First-principles data

formula	symmetry	case	method	remark	result
HfO2	Pca21	vacancy of O, on the O site with 4 Hf neighbours at a mean 2.18 Å, net spin 1 μB at charge +1 and 0 μB at charge 0, in a metastable form at charge +1	HSE06	such values missed their lab check	FWHM at 0 K of the luminescence from electron capture by a centre of charge +1 0.47 eV; FWHM at 0 K of the luminescence from hole capture by a centre of charge 0 0.48 eV
C	Fd-3m	Cu on C's site, net spin 2 μB at charge -1 and 1 μB at charge -2	HISS	such values missed their lab check	FWHM at 0 K of the luminescence from electron capture by a centre of charge -1 0.18 eV; FWHM at 0 K of the luminescence from hole capture by a centre of charge -2 0.20 eV
4H-silicon carbide	-	silver substituting for silicon (Ag_Si), on the hexagonal site of Si, net spin 2 μB at charge +1 and 3 μB at charge 0	HSE06	such values missed their lab check	FWHM at 0 K of the luminescence from electron capture by a centre of charge +1 0.31 eV
α-quartz silica	-	phosphorus substituting for oxygen (P_O), net spin 1 μB at charge 0 and 0 μB at charge -1	r²SCAN	such values missed their lab check	FWHM at 0 K of the luminescence from electron capture by a centre of charge 0 0.61 eV; FWHM at 0 K of the luminescence from hole capture by a centre of charge -1 0.61 eV